gamma titanium aluminide, Mo incorporated on the Al sublattice, 1/16 substitution / HSE06 / electronic density of states near the Fermi level (within about 0.4 eV) 0.595 states/eV per atom
Ti<sub>4</sub>Ru<sub>2</sub>NiAl<sub>9</sub> (space group No. 99) / r²SCAN+SOC / electronic density of states near the Fermi level (within about 0.4 eV) 0.635 states/eV per atom
CaMgYZn (space group No. 216), Al incorporated on the Zn sublattice, 1/8 substitution / HSE06 / electronic density of states near the Fermi level (within about 0.4 eV) 0.543 states/eV per atom
HfZr5Ru4 (space group P4/mmm) / PBEsol / electronic density of states near the Fermi level (within about 0.4 eV) 0.601 states/eV per atom / G<sub>VRH</sub> 74.84 GPa / E<sub>Hill</sub> 195.4 GPa / C11 314.8 GPa / C12 100.7 GPa / C13 107.3 GPa
Ca<sub>2</sub>Cu<sub>3</sub>O<sub>5</sub> (space group No. 65) / MS-PBEl / electronic density of states near the Fermi level (within about 0.4 eV) 0.252 states/eV per atom
Ca2Ir2GaAl (space group C2/c), Ru substituting for Ir, 1 in 8 / HSE06 / electronic density of states near the Fermi level (within about 0.4 eV) 0.355 states/eV per atom
LaZrNi<sub>4</sub>Ga<sub>2</sub> (space group No. 187) / r²SCAN / electronic density of states near the Fermi level (within about 0.4 eV) 0.661 states/eV per atom
Cu<sub>3</sub>Sn<sub>2</sub>Bi (space group No. 194), Sb incorporated on the Sn sublattice, 1/12 substitution / SG4 / electronic density of states near the Fermi level (within about 0.4 eV) 0.402 states/eV per atom